First-principles data

When the (001) surface of RuO2 [C2/m] (10.8 Å film) is calculated with DFT-r2SCAN, the nearest-neighbor distance averaged over all atoms is 1.923 Å, the extent of the slab's atomic coordinates along the surface normal is 11.02 Å and the minimum interatomic distance is 1.887 Å.
We ran DFT-r2SCAN on the (110) surface of V3GaC [Cmcm] (8.5 Å film) and found that its nearest-neighbor distance averaged over all atoms is 2.065 Å, its extent of the slab's atomic coordinates along the surface normal is 7.497 Å and its minimum interatomic distance is 1.878 Å.